Task: estimate the MACE-MPA-0 (machine-learned potential) result for copper(II) oxide (space group F$\bar{4}$3m) (uniaxial strain ε = -2.4% along [110]).
Answer: strain energy per atom 0.611 meV per atom and uniaxial stress σ (positive in tension) -0.769 GPa